Calculated properties

We ran r2SCAN on Ga3Sc3Si in No. 44 and found that its density of states at the Fermi energy is 0.54 per eV per atom.
When Al2Pd2Ir in No. 65 is calculated with r2SCAN, the density of states at the Fermi energy is 0.16 per eV per atom.
When Sn2Mg2LaBa in No. 164 is calculated with r2SCAN, the density of states at the Fermi energy is 0.51 per eV per atom.
When Cs3CrSe4 in Aem2 is calculated with r2SCAN+rVV10, the density of states at the Fermi energy is 0.61 per eV per atom.
We ran r2SCAN on Zn6PdTi5 in No. 71 and found that its density of states at the Fermi energy is 0.52 per eV per atom.
When InAu8Mn2 in No. 12 is calculated with r2SCAN, the density of states at the Fermi energy is 0.27 per eV per atom.
We ran r2SCAN+rVV10 on K3Ce2PaTe6 in C2/m and found that its density of states at the Fermi energy is 0.64 per eV per atom.
When Pt3Si4 in C2/m is calculated with r2SCAN, the density of states at the Fermi energy is 0.30 per eV per atom.
We ran r2SCAN on Pt5Rh6Fe in No. 71 and found that its density of states at the Fermi energy is 1.24 per eV per atom.
When Zn2ZrSc2 in No. 63 is calculated with r2SCAN, the density of states at the Fermi energy is 0.87 per eV per atom.
We ran r2SCAN+rVV10 on FeSrC in No. 129 and found that its density of states at the Fermi energy is 0.25 per eV per atom.
When UEuBa2O6 in No. 14 is calculated with r2SCAN, the density of states at the Fermi energy is 1.07 per eV per atom.